Simulation summary

- Ca3HgF8 (space group Pm-3m, no. 221): mBEEF energy of mixing from CaF2 and HgF2 in the Fm-3m structure 0.281 meV/atom